First-principles data

Formula & Space group & Case & Theory & Remark & Result \\
\hline
orthorhombic BaPdGe3 & Fmm2 & - & LDA & - & density of states within about 0.4 eV of the Fermi level 0.343 states/eV per atom \\
BiNbO4 & Cmc21 & - & mBJ & - & mean electron effective mass 1.08 electron masses \\
rhombohedral BaSrRhGe & R3m & - & r2SCAN+SOC & - & volume 35.3 Å³ per atom \\
NaSbSe2 & R-3m & +0.75% biaxial strain in the (11-20) plane & PBEsol & without LO-TO splitting & highest zone-center phonon frequency 189 cm⁻¹ \\
RbNaTl2BrCl3 & Pm & - & LDA & doubtful: it includes the strain energy of another functional's geometry & formation energy -1.45 eV per atom \\
cubic ZrNbAl4 & F-43m & - & optB86b-vdW & without LO-TO splitting & highest zone-center phonon frequency 515 cm⁻¹ \\
monoclinic MoRh & P2/m & with the lattice vectors of NbRh & PBEsol & - & density of states within about 0.2 eV of the Fermi level 0.821 states/eV per atom \\
rhombohedral Li2Ni3Si & R-3m & - & HSE06 & - & formation energy -0.29 eV per atom \\
orthorhombic Sn2Pb3Si3 & Cmm2 & biaxially strained by +0.5% in the (001) plane & r2SCAN+rVV10 & - & density of states within about 0.2 eV of the Fermi level 0.121 states/eV per atom \\
tetragonal SrAlPdGe2 & I-4m2 & - & PET-MAD-S 1.6 (machine-learned potential) & - & volume 19.9 Å³ per atom \\
triclinic ZnIn3AsSe4 & P1 & - & PBEsol & doubtful & mean electronic relative permittivity 9.157; long-wavelength refractive index (mean over directions) 3.026 \\
cubic La6Al2O & Fm-3m & uniaxially strained by +1.5% along [110], zero transverse strain & PBEsol & without LO-TO splitting & highest zone-center phonon frequency 280 cm⁻¹ \\
Zr3Pt2RhZn3 & P-62m & - & r2SCAN+SOC & - & density of states within about 0.2 eV of the Fermi level 0.640 states/eV per atom \\
rhombohedral MgLa2VO6 & R-3 & - & HSE06 & without LO-TO splitting & highest zone-center phonon frequency 744 cm⁻¹ \\
orthorhombic In5P4Sb & Imm2 & biaxially strained by -3.6% in the (100) plane & PBEsol & - & volume 25.8 Å³ per atom \\
tetragonal CrSn2 & I4/mmm & - & vdW-DF3-opt1 & - & density of states within about 0.4 eV of the Fermi level 0.618 states/eV per atom \\
trigonal Sc3Sb2Te & P-3m1 & - & LDA & - & density of states within about 0.2 eV of the Fermi level 0.365 states/eV per atom \\
VRu3B & Pm-3m & - & r2SCAN & - & density of states within about 0.2 eV of the Fermi level 0.485 states/eV per atom; Drude plasma energy (mean over directions) 3.996 eV; resistivity times mean free path, ρλ (mean over directions) 13.44 10⁻¹⁶ Ω m² \\
YRuCu & Imma & - & PBEsol & - & lowest optical phonon at the zone centre (negative if imaginary) 120.2 cm⁻¹ \\
tetragonal SrNi2Si2 & I4/mmm & biaxially strained by -2.4% in the (001) plane & LDA (VWN) & - & density of states within about 0.2 eV of the Fermi level 0.580 states/eV per atom \\
monoclinic Cs3KRb2Au3Cl3 & Cm & - & HSE06 & - & computed band gap 3.30 eV \\
cubic MgGa & Pm-3m & - & PBEsol & - & density of states within about 0.2 eV of the Fermi level 0.352 states/eV per atom; mean Fermi velocity 14.69 10⁵ m/s; Drude plasma energy (mean over directions) 10.67 eV; resistivity times mean free path, ρλ (mean over directions) 6.634 10⁻¹⁶ Ω m² \\
cubic RuSn & Pm-3m & - & WC & without LO-TO splitting & highest zone-center phonon frequency 163 cm⁻¹ \\
orthorhombic KMgVO4 & Cmcm & - & MS1 & - & volume 13.7 Å³ per atom \\
cubic CuGeSb & P213 & - & PBEsol & - & formation energy 0.13 eV per atom \\
orthorhombic In4GaPAs4 & Imm2 & -2.4% [010] uniaxial strain & r2SCAN & - & lattice constant a 4.220 Å; lattice constant b 4.126 Å; lattice constant c 30.33 Å; density 5.406 g/cm³; mean distance to the nearest neighbour 2.560 Å; shortest distance from In to its first shell of neighbours 2.557 Å \\
tetragonal MgC2 & P42/mnm & biaxially strained by +1% in the (001) plane & M06-2X & - & computed band gap 6.56 eV \\
Hf2N2S & I4/mmm & - & WC & - & volume 19.7 Å³ per atom \\
tetragonal CsKRb2Mg4P4 & I4mm & - & PET-OMat-S (machine-learned potential) & without LO-TO splitting & highest zone-center phonon frequency 329 cm⁻¹ \\
SrCa2LaRu & P4/mmm & - & PET-OMat-S (machine-learned potential) & - & bulk modulus 28 GPa \\
tetragonal SrTiPt2Ga & I-4m2 & - & r2SCAN & - & lowest optical phonon at the zone centre (negative if imaginary) 95.01 cm⁻¹ \\
trigonal CaLaCu2As2 & P-3m1 & with the lattice vectors of CaLaPd2As2 & SevenNet-0 (machine-learned potential) & - & lowest optical phonon at the zone centre (negative if imaginary) 63.18 cm⁻¹ \\